First-principles data

Task: estimate the r2SCAN+rVV10 result for Sn-doped wurtzite Zn0.67Mg0.33O with Sn on 4.17% of cation sites and charge-compensating vacancies on 4.17% of cation sites (cell relaxed to zero stress, single Zn28Mg16Sn2O48 SQS, all units switched together via the layered hexagonal phase) (remark: not checked against measurements).
Answer: switching barrier 16.3 meV per formula unit, energy of the reversed state relative to the start, with the dopants left in place -2.0 meV per formula unit and spontaneous polarization (half the charge switched along c) 67.4 μC/cm²

Q: What does r2SCAN+rVV10 give for a CuInP2S6-type CuLaP2Se6 monolayer (uniform polarization reversal at fixed lattice) (remark: not checked against measurements)?
A: The switching barrier is 108.67 meV per 10-atom cell.

Q: What does transition-state theory on rev-vdW-DF2//r2SCAN+rVV10 give for the reaction SiH3Cl(g) → SiH3* + Cl* (dissociative adsorption; SiH3 goes to the Ge atom and Cl to the Sn atom) at neighbouring atoms of two dimers in one row (bare Ge and bare Sn) on otherwise H-terminated Ge(001)-(2×1) (A = 2.56 nm² per surface cell) (remark: r2SCAN+rVV10 missed its lab check on barriers)?
A: The log10 of the rate of crossing the barrier in s⁻¹ (from the gas at 1 Torr, per free site, 300 °C) is -0.4, the log10 of the rate of crossing the barrier in s⁻¹ (from the gas at 1 Torr, per free site, 400 °C) is -0.1, the log10 of the rate of crossing the barrier in s⁻¹ (from the gas at 1 Torr, per free site, 500 °C) is 0.2, the log10 of the rate constant of crossing the barrier in s⁻¹ (from the adsorbed state, 300 °C) is 6.9, the log10 of the rate constant of crossing the barrier in s⁻¹ (from the adsorbed state, 400 °C) is 7.6 and the log10 of the rate constant of crossing the barrier in s⁻¹ (from the adsorbed state, 500 °C) is 8.2.

Q: What does r2SCAN+rVV10 give for a Cl atom (bonded to Ir of the surface; one of 3 alike) of reacted SnCl4 (split into ClSn (on Ir) and 3 × Cl (on Ir)) on p(2×2)-O/Ir(111) (0.25 ML, fcc hollow) (at a coverage of 0.98/nm²) (remark: other products may be lower)?
A: The bond length Cl-Ir (to the surface) is 2.37 Å and the height above the adsorbate-free surface's top heavy atom is 1.2 Å.